When electron-attachment-induced CO loss from gas-phase MnBr(CO)4 giving MnBr(CO)3⁻ is calculated with r2SCAN-D4//ωB97X-D3(BJ) (remark: not checked against measurements; the double hybrid and the other functionals disagree), the 0 K thermochemical limit for the reaction is -1.12 eV. When O⁻ formation from gaseous TeO2F2 by electron-induced ion-pair dissociation, leaving TeOF2⁺ is calculated with B2GP-PLYP-D3(BJ)//ωB97X-D3(BJ) (remark: not checked against measurements), the 0 K thermochemical limit for the reaction is 11.55 eV. We ran CCSD(T)//ωB97X-D3(BJ) on the gas-phase dissociative electron attachment e⁻ + GaH3(NCMe) → GaH3⁻ + MeCN (NCMe: acetonitrile) (remark: not checked against measurements) and found that its 0 K thermochemical limit for the reaction is 0.29 eV. We ran B2GP-PLYP-D3(BJ)//ωB97X-D3(BJ) on the gas-phase dissociative electron attachment e⁻ + SnH2Et2 → SnHEt2⁻ + H (remark: not checked against measurements) and found that its 0 K thermochemical limit for the reaction is 1.50 eV.